transition-state theory on optB88-vdW//r2SCAN+rVV10 (no better than guessing on published processes) gives the initial uptake of isopropoxodimethylaluminium after the inhibitor acetic acid (100 Pa; a layer with a one-molecule gap in each cell wherever it stays) on bare W(110) versus amorphous SiO2 with 4.1 OH per nm² (precursor at 10 Pa) (remark: r2SCAN+rVV10 missed its lab check on sticking probabilities; first steps on ideal surfaces, not a film's selectivity; one patch of a glass that a learned potential made; the reference surface relaxed to a lower form; the slab has a lower form; this approach missed its lab check on selectivity; uptake on W(110) is rough) a log10(R_W(110)/R_SiO₂) for uptake at 150 °C of -23.7. r2SCAN+rVV10 gives CF bound to hydroxylated α-Al₂O₃(0001), areal density of bridging OH 15.3/nm² (coverage 0.73 per nm², intact) an E_def,surf of 0.41 eV, a deformation energy of the adsorbate of 0.22 eV, a ΔE_int of the deformed adsorbate and slab of -1.75 eV, a non-local van der Waals contribution to the adsorption energy of -0.15 eV, a ΔZPVE upon adsorption of 0.06 eV and a highest harmonic wavenumber of the adsorbate of 997 cm^-1. r2SCAN on r2SCAN+rVV10 geometries predicts that a Si atom (bonded to 3 H and Si) of intact adsorbed Si2H6 on bare TiN(100) surface (coverage 0.86 per nm²) has a Bader charge on Si in the ground state of 1.82 e, a net Bader charge of the core-ionized silicon atom, core-hole charge included of 0.73 e and an adsorbate Bader electron gain in the core-hole state (overstates charge transfer) of 0.66. r2SCAN + a Boltzmann size-effect model predicts that rock-salt ZrN in Fm3̄m (averaged over orientations, single crystal with fully diffuse surfaces) (remark: not checked against measurements; its bulk resistivity comes from a calculation that missed its lab check; the phonons aren't converged) has a ρ(295 K) of a square wire, w = h = 5 nm of 27.1 micro-ohm cm, a ρ(295 K) of a square wire, w = h = 10 nm of 20.3 micro-ohm cm, a ρ(295 K) of a square wire, w = h = 20 nm of 17.1 micro-ohm cm and a ρ(295 K) of a square wire, w = h = 50 nm of 15.3 micro-ohm cm.